Crystal, Symmetry, Case, Theory, Remark, Inverse-square step repulsion constant A (A/w² contribution to the step energy per length at separation w) [meV Å]
W, "Im-3m, No. 229", "step edge parallel to [-111] between (211) terraces, single-layer height, without reconstruction", r²SCAN+rVV10 on rescaled PBEsol geometries, not checked against measurements; not converged with the slab's thickness or the k-mesh; not resolved from the numerical error, -566